1. diamond cubic elemental silicon in Fd-3m, platinum on a lattice site next to interstitial sodium, charge 0, spin 1/2, about C1 symmetry, nucleus: Pt with 4 Si at 2.32 to 2.38 Å and 1 Na at 2.67 Å, part of the defect and with the most spin: DD-PBE0 on HSE06 geometries (remark: transition-metal guests' couplings missed their lab check; the ground state is unsure; much of the isotropic part may be the PAW potential's error; the orbital term is left out, and may be large) ¹⁹⁵Pt isotropic hyperfine constant -201 MHz
2. corundum (aluminium oxide), interstitial platinum, charge +1, spin 1/2, about C1 symmetry, nucleus: Pt with 5 O at 2.02 to 2.31 Å and 1 Al at 2.19 Å, part of the defect and with the most spin: PBEsol on HSE06 geometries (remark: transition-metal guests' couplings missed their lab check; much of the isotropic part may be the PAW potential's error; the orbital term is left out, and may be large) ¹⁹⁵Pt isotropic hyperfine constant -1551 MHz